Within r2SCAN-D4/SMD//B3LYP-D4 with 12 explicit outer waters, the aqueous equilibrium [PbF(H2O)3]⁺ ⇌ [PbF(OH)(H2O)2] + H⁺ (remark: the same calculation in ωB97M-V/SMD missed its lab check; the method's mean absolute error on like measurements is 2.6 log units) is found to have a pKa at 25 °C of 3.6.

Within ωB97M-V/SMD//B3LYP-D4 with 12 explicit outer waters, the aqueous equilibrium [CeF4(H2O)4]⁻ ⇌ [CeF4(OH)(H2O)]²⁻ + 2 H2O + H⁺ (remark: this method missed its lab check; the method's mean absolute error on like measurements is 1.6 log units) is found to have a pKa at 25 °C of 13.0 and a standard Gibbs energy of reaction at 25 °C of 74.2 kJ/mol.

Within ωB97M-V/SMD//B3LYP-D4 with 12 explicit outer waters, H⁺ release from C$_5$H$_{11}$NO$_2$S forming C$_5$H$_{10}$NO$_2$S⁻ in aqueous medium (ligand, in any protonation state: L-methioninate) (remark: the method's mean absolute error on like measurements is 1.1 log units) is found to have a pKa at 25 °C of 9.0 and a standard Gibbs energy of reaction at 25 °C of 51.3 kJ/mol.

Within PBE0-D3(BJ)/SMD//B3LYP-D4 with no outer waters and a literature proton hydration energy, the aqueous equilibrium [Zn(C6H5O2)(H2O)4]⁺ ⇌ [Zn(C6H4O2)(H2O)4] + H⁺ (ligand, in any protonation state: catecholate) (remark: the same calculation in ωB97M-V/SMD missed its lab check; the method's mean absolute error on like measurements is 4.1 log units) is found to have a pKa at 25 °C of 8.3.

the acid–base equilibrium [Mn(H$_2$O)$_6$]²⁺ ⇌ H⁺ + [Mn(OH)(H$_2$O)$_5$]⁺ in aqueous medium was studied in r2SCAN-D4/SMD//B3LYP-D4 with no outer waters and a literature proton hydration energy (remark: the same calculation in ωB97M-V/SMD missed its lab check; the method's mean absolute error on like measurements is 4.0 log units), where its pKa at 25 °C equals 9.2.

the aqueous equilibrium [Ta(O2)(OH)3(H2O)2] ⇌ [Ta(O2)(OH)4(H2O)]⁻ + H⁺ (ligand, in any protonation state: peroxide) was studied in PBE0-D3(BJ)/SMD//B3LYP-D4 with no outer waters and a literature proton hydration energy (remark: the same calculation in ωB97M-V/SMD missed its lab check; the method's mean absolute error on like measurements is 4.1 log units), where its pKa at 25 °C equals 8.1.

the acid ionization of [Hf(OH)(H$_2$O)$_7$]³⁺ in water to H⁺ and the conjugate base [Hf(OH)$_2$(H$_2$O)$_6$]²⁺ was studied in ωB97M-V/SMD//B3LYP-D4 with no outer waters and a literature proton hydration energy (remark: this method missed its lab check; the method's mean absolute error on like measurements is 4.1 log units), where its pKa at 25 °C equals -2.6 and its standard Gibbs energy of reaction at 25 °C equals -14.8 kJ/mol.

the acid ionization [Si(C$_6$H$_6$O$_7$)(OH)$_2$(H$_2$O)](aq) ⇌ H⁺(aq) + [Si(C$_6$H$_6$O$_7$)(OH)$_3$]⁻(aq) (ligand, in any protonation state: citrate) was studied in DLPNO-CCSD(T)/CBS//B3LYP-D4 plus ωB97M-V/SMD solvation with no outer waters and a literature proton hydration energy (remark: the same calculation in ωB97M-V/SMD missed its lab check; the method's mean absolute error on like measurements is 4.4 log units), where its pKa at 25 °C equals 0.1.

the aqueous equilibrium C6H8NO6⁻ ⇌ C6H7NO6²⁻ + H⁺ (ligand, in any protonation state: nitrilotriacetate) was studied in PBE0-D3(BJ)/SMD//B3LYP-D4 with 12 explicit outer waters (remark: the method's mean absolute error on like measurements is 1.6 log units), where its pKa at 25 °C equals 3.0.

Within ωB97M-V/C-PCM//B3LYP-D4 with no outer waters and a literature proton hydration energy, the acid ionization [Hf(C$_2$H$_3$O$_2$)(OH)$_3$(H$_2$O)$_2$](aq) ⇌ H⁺(aq) + [Hf(C$_2$H$_3$O$_2$)(OH)$_4$(H$_2$O)]⁻(aq) (ligand, in any protonation state: acetate) (remark: the same calculation in ωB97M-V/SMD missed its lab check) is found to have a pKa at 25 °C of 5.6.

the acid ionization [TaF$_4$(OH)(H$_2$O)](aq) ⇌ H⁺(aq) + [TaF$_4$(OH)$_2$]⁻(aq) was studied in PBE0-D3(BJ)/SMD//B3LYP-D4 with no outer waters and a literature proton hydration energy (remark: the same calculation in ωB97M-V/SMD missed its lab check; the method's mean absolute error on like measurements is 4.1 log units), where its pKa at 25 °C equals -1.4.

the acid ionization [TiCl$_3$(OH)(H$_2$O)$_2$](aq) ⇌ H⁺(aq) + [TiOCl$_3$(H$_2$O)$_2$]⁻(aq) was studied in ωB97M-V/SMD//B3LYP-D4 with 12 explicit outer waters plus a DLPNO-CCSD(T) correction found without them (remark: the same calculation in ωB97M-V/SMD missed its lab check; the method's mean absolute error on like measurements is 1.9 log units), where its pKa at 25 °C equals -3.1.

Within ωB97M-V/C-PCM//B3LYP-D4 with no outer waters and a literature proton hydration energy, the acid ionization [MoOCl(OH)$_2$(H$_2$O)$_2$](aq) ⇌ H⁺(aq) + [MoOCl(OH)$_3$(H$_2$O)]⁻(aq) (remark: the same calculation in ωB97M-V/SMD missed its lab check) is found to have a pKa at 25 °C of 1.6.

Within LC-ωPBE-D3(BJ)/SMD//B3LYP-D4 with no outer waters and a literature proton hydration energy, the acid-base equilibrium [WO$_2$(C$_4$H$_4$O$_6$)(OH)]⁻ + H$_2$O ⇌ H⁺ + [WO$_2$(C$_4$H$_3$O$_6$)(OH)(H$_2$O)]²⁻ in water (ligand, in any protonation state: L-tartrate) (remark: the same calculation in ωB97M-V/SMD missed its lab check; the method's mean absolute error on like measurements is 4.1 log units) is found to have a pKa at 25 °C of 4.6.

Within ωB97M-V/SMD//B3LYP-D4 with no outer waters and a literature proton hydration energy, the aqueous equilibrium [Cu(C6H5N3)(H2O)5]²⁺ ⇌ [Cu(C6H4N3)(H2O)4]⁺ + H2O + H⁺ (ligand, in any protonation state: benzotriazole) (remark: this method missed its lab check; the method's mean absolute error on like measurements is 4.1 log units; a structure keeps a stray imaginary mode) is found to have a pKa at 25 °C of 2.3 and a standard Gibbs energy of reaction at 25 °C of 13.4 kJ/mol.

Within ωB97M-V/SMD//B3LYP-D4 with no outer waters and a literature proton hydration energy, the aqueous equilibrium [Cu(C2H8N2)(H2O)3]²⁺ ⇌ [Cu(C2H8N2)(OH)(H2O)2]⁺ + H⁺ (ligand, in any protonation state: ethylenediamine) (remark: this method missed its lab check; the method's mean absolute error on like measurements is 4.1 log units) is found to have a pKa at 25 °C of 5.7 and a standard Gibbs energy of reaction at 25 °C of 32.6 kJ/mol.

[ZnF(H$_2$O)$_5$]⁺ = [ZnF(OH)(H$_2$O)$_3$] + H$_2$O + H⁺ (aqueous) was studied in ωB97M-V/SMD//B3LYP-D4 with 12 explicit outer waters plus a DLPNO-CCSD(T) correction found without them (remark: the same calculation in ωB97M-V/SMD missed its lab check; the method's mean absolute error on like measurements is 1.9 log units), where its pKa at 25 °C equals 8.4.

Within DLPNO-CCSD(T)/CBS//B3LYP-D4 plus ωB97M-V/SMD solvation with no outer waters and a literature proton hydration energy, H⁺ release from C$_7$H$_6$O$_2$ forming C$_7$H$_5$O$_2$⁻ in aqueous medium (ligand, in any protonation state: benzoate) (remark: the same calculation in ωB97M-V/SMD missed its lab check; the method's mean absolute error on like measurements is 3.2 log units) is found to have a pKa at 25 °C of 7.5.

Within r2SCAN-D4/SMD//B3LYP-D4 with no outer waters and a literature proton hydration energy, the formation of [B(OH)$_4$]⁻ from [B(OH)$_3$] and H$_2$O in aqueous solution with release of H⁺ (remark: the same calculation in ωB97M-V/SMD missed its lab check; the method's mean absolute error on like measurements is 4.0 log units) is found to have a pKa at 25 °C of 14.2.

the aqueous equilibrium [In(OH)(H2O)5]²⁺ ⇌ [In(OH)2(H2O)4]⁺ + H⁺ was studied in r2SCAN-D4/SMD//B3LYP-D4 with 12 explicit outer waters (remark: the same calculation in ωB97M-V/SMD missed its lab check; the method's mean absolute error on like measurements is 2.6 log units), where its pKa at 25 °C equals 1.0.

Within ωB97M-V/SMD//B3LYP-D4 with no outer waters and a literature proton hydration energy, the reaction [TaF$_2$(OH)$_4$]⁻(aq) ⇌ [TaOF$_2$(OH)$_3$]²⁻(aq) + H⁺(aq) (remark: this method missed its lab check; the method's mean absolute error on like measurements is 4.1 log units) is found to have a pKa at 25 °C of 9.9 and a standard Gibbs energy of reaction at 25 °C of 56.4 kJ/mol.

Within r2SCAN-D4/SMD//B3LYP-D4 with 12 explicit outer waters, the aqueous deprotonation C$_4$H$_6$NO$_4$⁻ → C$_4$H$_5$NO$_4$²⁻ + H⁺ (ligand, in any protonation state: L-aspartate) (remark: the method's mean absolute error on like measurements is 2.0 log units) is found to have a pKa at 25 °C of 8.7.

Within PBE0-D3(BJ)/SMD//B3LYP-D4 with no outer waters and a literature proton hydration energy, the aqueous equilibrium [ZrF3(OH)(H2O)4] ⇌ [ZrF3(OH)2(H2O)]⁻ + 2 H2O + H⁺ (remark: the same calculation in ωB97M-V/SMD missed its lab check; the method's mean absolute error on like measurements is 4.1 log units) is found to have a pKa at 25 °C of 0.2.

the acid ionization [Co(C$_2$H$_6$O$_7$P$_2$)(H$_2$O)$_4$](aq) ⇌ H⁺(aq) + [Co(C$_2$H$_5$O$_7$P$_2$)(H$_2$O)$_4$]⁻(aq) (ligand, in any protonation state: 1-hydroxyethane-1,1-diphosphonate) was studied in ωB97M-V/SMD//B3LYP-D4 with no outer waters and a literature proton hydration energy (remark: this method missed its lab check; the method's mean absolute error on like measurements is 4.1 log units), where its pKa at 25 °C equals 3.9 and its standard Gibbs energy of reaction at 25 °C equals 22.5 kJ/mol.